DFT results

r2SCAN gives a free-standing [110] nanowire (d = 0.59 nm) of RhSi [P2_13] (periodic Rh7Si7 cell of 14 atoms, current parallel to the wire, at 300 K) (remark: not checked against measurements) a ballistic quantum conductance at ΔE_F = -0.2 eV of 0.741 G₀, a ballistic quantum conductance at ΔE_F = -0.1 eV of 1.02 G₀, a ballistic quantum conductance at ΔE_F = +0.1 eV of 1.14 G₀ and a ballistic quantum conductance at ΔE_F = +0.2 eV of 1.26 G₀.
transition-state theory with Eckart tunneling on PW6B95-D3(BJ)//ωB97X-D3(BJ) gives the gas-phase protolysis SiCl(CH3)3 + HCOOH → SiCl(CH3)2(OCHO) + CH4 (remark: the same calculation in ωB97M-V missed its lab check on rates) a log10 k at 100 °C (high-pressure limit, k in cm³ molecule⁻¹ s⁻¹) of -35.9, a log10 k at 200 °C (high-pressure limit, k in cm³ molecule⁻¹ s⁻¹) of -31.6, a log10 k at 300 °C (high-pressure limit, k in cm³ molecule⁻¹ s⁻¹) of -28.7 and a log10 k at 400 °C (high-pressure limit, k in cm³ molecule⁻¹ s⁻¹) of -26.7.
LDA gives Pca2_1 HfO2:(La,Gd) with 6.25% La and 6.25% Gd on the cation sublattice and 3.12% charge-compensating V_O on the O sublattice (zero stress, single Hf28La2Gd2O62 SQS, homogeneous polarization switching via Pbcm, O ions crossing the cation planes) (remark: the same calculation in r2SCAN+rVV10 missed its lab check; real films switch at far lower fields) an intrinsic E_c from the steepest slope of the path (forward) of 27.1 MV/cm and an intrinsic coercive field from the maximum slope of the switching path, backward of 17.0 MV/cm.
PBEsol on r2SCAN+rVV10 geometries predicts that BaZrO3 crystallized in a perovskite lattice (film orientation: (111), biaxial strain: +2%, SG: R-3c, axes: pseudocubic, a ≤ b ≤ c) (remark: not checked against measurements) has an a-axis Born effective charge averaged over the O atoms of -2.95 e, a mean O BEC along b of -2.95 e and an average dynamical effective charge of oxygen in the c direction of -2.95 e.
RPBE gives Si3N4 [P6_3/m] (β-Si3N4 prototype, sheared along [0001] on (01-10), all other stresses zero) a Cauchy shear stress τ under 1.4% shear deformation of 1.40 GPa, a Cauchy shear stress τ under 3.5% shear deformation of 3.50 GPa, a Cauchy shear stress τ under 7% shear deformation of 6.91 GPa, a Cauchy shear stress τ under 10.5% shear deformation of 10.2 GPa, a Cauchy shear stress τ under 14% shear deformation of 13.2 GPa and a Cauchy shear stress τ under 17.5% shear deformation of 16.0 GPa.
scalar-relativistic CCSD(T) gives the sulfur–lanthanum neutral-atom pair in isolation (state: lowest found, energy reference: free atoms) (remark: not checked against measurements) an interatomic potential at 1.5 Å of 19.14 eV, an interatomic potential at 1.6 Å of 10.78 eV, an interatomic potential at 1.8 Å of 1.059 eV, an interatomic potential at 2 Å of -3.451 eV and an interatomic potential at 2.2 Å of -5.262 eV.
r2SCAN predicts that an O atom (bonded to 4 In; 3.56 Å from the defect) at an O vacancy (charge +2; the missing O was bonded to 3 In; nearest metals In at 2.5 Å, In at 2.7 Å, In at 2.8 Å, In at 2.9 Å and In at 3.6 Å) in amorphous In2O3 (remark: such values missed their lab check; a learned potential made the glass) has a nuclear quadrupole coupling constant C_Q of ¹⁷O of 2.65 MHz and an EFG asymmetry parameter η of 0.70.
one-shot HSE06 on r2SCAN+rVV10 orbitals and geometries predicts that a free-standing (001) film of 6 cation layers cut from tetragonal (P42/nmc) HfO2 (indexed on a 3.6 × 3.6 × 5.2 Å cell, with 3 H2O taken up on each face per 25 Å² cell) (remark: not checked against measurements; the film left that phase as it relaxed, and what it became depends on the search; some molecules are loosely bound and turn easily; sensitive to the arrangement of H; the k-mesh can miss a band edge) has an ionisation energy on the higher-vacuum-level side of 7.76 eV, a depth of the valence band maximum below the lower of the two surface vacuum levels of 7.72 eV, an EA (higher-vacuum-level surface) of 1.62 eV, a χ (surface with lower E_vac) of 1.57 eV and a theoretical bandgap energy (counting any surface states) of 6.14 eV.
PBE0-D3(BJ)//ωB97X-D3(BJ) predicts that the product complex of the gas-phase ligand exchange Co(CH2CHCH2)(CO)3 + SiH2Cl2 → CoH(CO)3 + SiHCl2CH2CHCH2 (singlet) (remark: not checked against measurements) has a ΔH_298 with respect to the isolated reactants of -44.1 kJ mol⁻¹.
rev-vdW-DF2//r2SCAN+rVV10 predicts that AlN(0001) after 6.0 HF per nm² adsorb on a surface having three Al–NH2 and one Al–NH3 per four top-layer Al atoms (lateral cell area of 1.00 nm²) (remark: the polar slab has an unscreened field) has a ΔE_vac vs. the unmodified surface (referenced to the potential deep in the slab) of 0.18 eV.
CCSD(T) with measured sublimation enthalpies predicts that the reaction Rh(EtCp)(cod)(g) + 9/4 (CH3)3CNH2(g) → Rh(s) + 87/8 C2H4(g) + 9/4 HCN(g) (cod: 1,5-cyclooctadiene) has a reaction enthalpy at 298 K of 10.29 eV.
rev-vdW-DF2 gives Ni(C2H4)Cl on Al/Ni-terminated NiAl(110) an intra-adsorbate Ni–Cl bond length of 2.28 Å.
ωB97M(2)//PBE0-D3(BJ) gives the gas-phase reaction SiH2I2 + NH3 → SiHI2(NH2) + H2 (remark: not checked against measurements; the barrier from the reactants' complex may be much higher) a single-step enthalpy barrier at 298 K from separated reactants of 150.3 kJ mol⁻¹.
PBE0-D3(BJ) gives the gas-phase reaction TaHF4 → TaHF3 + F a bond-breaking enthalpy at 298 K of 572.3 kJ mol⁻¹ and a molar reaction entropy Δ_rS_m at 298 K and 1 bar of 152 J/(mol K).
r2SCAN+rVV10 predicts that a C atom (bonded to 3 H and C; 2.7 Å above the adsorbate-free surface's top heavy atom) of intact adsorbed Ru(EtCp)2 on pristine α-Al2O3(0001) (surface concentration Γ = 0.73 nm⁻²) has a min. C-H bond distance of 1.09 Å, a largest bonded C–H distance of 1.10 Å and a C–C bond length of 1.53 Å.
LDA predicts that ZrO2 (polar orthorhombic Pca2₁) doped with Gd on 6.25% of the cation sublattice and charge-balanced by vacancies on 1.56% of O sites (Zr30Gd2O63 SQS (one configuration), (111) film, in-plane strain -1% biaxial, single domain, long axis labelled 1, polarization axis labelled 3 with its sense taken from the fluorite parent) (remark: not checked against measurements; the polar phase is strongly distorted) has an elastic constant C44 of 56 GPa, an elastic constant C55 of 67 GPa and an elastic constant C66 of 102 GPa.
rev-vdW-DF2 predicts that a single Zr_Si defect 6.1 Å beneath the Si-terminated CoSi2(111) surface (remark: this method missed its lab check on pure metals; the thin clean slab is slightly more stable with its upper planes slid) has a Zr_Si defect formation energy with chemical potentials from solid Zr and solid Si of 0.46 eV.
r2SCAN ΔSCF on r2SCAN+rVV10 geometries predicts that a C atom (bonded to 2 H, N and C; C-N 1.45 Å, C-C 1.53 Å) of intact adsorbed Hf(NEtMe)4 on bare Ru(0001) (coverage 0.63 per nm²) (remark: not checked against measurements) has an initial-state part of the C 1s shift (relative to C bonded to 2 H, N and C in gaseous Hf(NEtMe)4, after adding the adsorbate-free surface's work function) of 1.72 eV.
PBE0-D3(BJ) gives the gas-phase reaction WCl5(SMe2) → WCl5 + Me2S a r(W-S), leaving ligand, reactant geometry of 2.607 Å, a total Wiberg-Mayer bond index to the leaving ligand of 0.43, a relaxed force constant of the breaking bond of 81 N/m, a net charge on the dissociating ligand in the undissociated reactant from Bader analysis of 0.20 e and an unrelaxed electronic dissociation energy of 161 kJ mol⁻¹.
r2SCAN predicts that the intrinsic SF on (111) in ZnS [F-43m] (2% biaxial compressive strain in the plane, periodic repeat of 44 Å) (remark: not checked against measurements; a shift away from the gap comes only from the repetition) has a theoretical bandgap narrowing of -0.005 eV, a VBM shift relative to the perfect crystal of 0.003 eV and a conduction band offset relative to the perfect crystal (positive upward) of 0.008 eV.
r2SCAN+rVV10//rev-vdW-DF2 gives CH3C(C)N_ads → CH2C(C)N_ads + H_ads on aluminum-terminated Al3Ta(110) (remark: not checked against measurements) a ΔE of reaction with adsorbates at infinite separation of 1.02 eV.
PBE0-D3(BJ) predicts that gaseous InCl2(SMe) has a shortest In–Cl bond distance between the central atom and a ligand of 2.306 Å, a d_max(In-Cl), center to ligand of 2.320 Å, an interatomic distance between the central indium atom and the sulfur atom of the ligand of 2.350 Å, an intrinsic atomic orbital charge on the central In of 0.90 e and a q_Bader(In), central atom of 1.48 e.
RPBE gives a pair made of a single vacancy and a substitutional vanadium atom in fcc Cu (in the lowest-energy configuration along its migration path) a local magnetic moment on the solute atom of 2.0 μ_B and a change in total magnetic moment due to the defect of 2.9 μ_B.
r2SCAN-D4//ωB97X-D3(BJ) predicts that dissociative electron capture by gaseous SiHFI to give SiHF⁻ and atomic iodine (remark: not checked against measurements) has a minimum energy thermochemically required for the reaction at 0 K of 1.31 eV.